Simulation summary

r2SCAN+SOC run on La3Al2 (space group P4/mbm), Sr substituting for La (6-fold site), 1 in 18 finished: electronic DOS in a window of about ±0.4 eV centered on the Fermi energy = 1.105 states/eV per atom
DFT (PBEsol) run on orthorhombic Ca5Ge3H (space group Fmmm) finished: electronic DOS in a window of about ±0.4 eV centered on the Fermi energy = 0.484 states/eV per atom
v2-sregTM run on rhombohedral Pt7Ag6 (space group R-3m), neutral Ag-on-Pt antisite defect (Ag_Pt) (6-fold site), 52-atom cell finished: electronic DOS in a window of about ±0.4 eV centered on the Fermi energy = 0.517 states/eV per atom
DFT (r2SCAN) run on NiAgCu2 (space group I4/mmm), neutral Cu-on-Ag antisite, 32-atom cell finished: electronic DOS in a window of about ±0.4 eV centered on the Fermi energy = 0.604 states/eV per atom
MS-PBEl run on trigonal Zr3TiSb2As2 (space group P3m1), Hf on the Zr site (Hf_Zr) (site 2 of 3), 1 in 12 finished: electronic DOS in a window of about ±0.4 eV centered on the Fermi energy = 0.345 states/eV per atom
rev-vdW-DF2 run on monoclinic Pd9Te16N2 (space group C2/m), close pair finished: electronic DOS in a window of about ±0.4 eV centered on the Fermi energy = 0.513 states/eV per atom
DFT (r2SCAN) run on Ta2WN3 (space group P31m) (remark: doubtful: the cell's symmetry or starting geometry may have kept it from a lower structure) finished: electronic DOS in a window of about ±0.4 eV centered on the Fermi energy = 0.491 states/eV per atom
DFT (r2SCAN) run on TiNbSi4 (space group F222) finished: electronic DOS in a window of about ±0.4 eV centered on the Fermi energy = 0.268 states/eV per atom
DFT (r2SCAN) run on orthorhombic Ni2AgZnF8 (space group Cmmm), neutral F monovacancy (V_F) (next to 1 Ag, 1 F and 2 Ni), 24-atom cell (remark: not the ground state) finished: electronic DOS in a window of about ±0.4 eV centered on the Fermi energy = 0.202 states/eV per atom, spin polarization P close to the Fermi level = -10.11 %, M_tot per cell = 7.613 Bohr magnetons, maximum spin magnetic moment on a single atom = 1.752 Bohr magnetons
optPBE-vdW run on orthorhombic NbMoAg2Al4 (space group Pmm2), Pd on the Ag site (Pd_Ag) (next to 2 Ag, 6 Al, 2 Mo and 2 Nb), 1 in 8 finished: electronic DOS in a window of about ±0.4 eV centered on the Fermi energy = 0.661 states/eV per atom
SG4 run on orthorhombic Ru2NiAg (space group Cmmm), Ir on the Ru site (Ir_Ru), 1 in 18 finished: electronic DOS in a window of about ±0.4 eV centered on the Fermi energy = 1.441 states/eV per atom
DFT (PBEsol) run on orthorhombic Au5SnAs2 (space group Immm) finished: electronic DOS in a window of about ±0.4 eV centered on the Fermi energy = 0.388 states/eV per atom